* ScSbSe2Te, sheet, +0.5% biaxial strain in its plane: TPSS (remark: doubtful) ionization potential (IP) 4.8 eV
* HfPtS4, sheet, +0.5% biaxial strain in its plane: GGA-PBEsol ionization potential (IP) 6.1 eV